DFT results

r²SCAN gives SrTiGa4 in P6/mmm (remark: doubtful: it includes the strain energy of another functional's geometry) a formation energy of -0.4 eV/atom.
PBE+D3(BJ) gives barium oxide in P4/nmm (using the PbO cell parameters) a mean distance to the closest neighbouring atom of 2.393 Å and a ⟨dNN⟩ (Ba site, 4-fold coordination) of 2.393 Å.
HSE06+D3(BJ)-ATM predicts that BaSrTiSnO6 in F-43m ((001) biaxial strain, ε = -3%) has a computed Eg of 5.1 eV.
PBE predicts that germanium monosulfide in P63/mmc has a formation energy of -0.1 eV/atom. Measurements on GeS (orthorhombic, Pnma) find a formation enthalpy of -69 kJ/mol, or -0.358 eV/atom.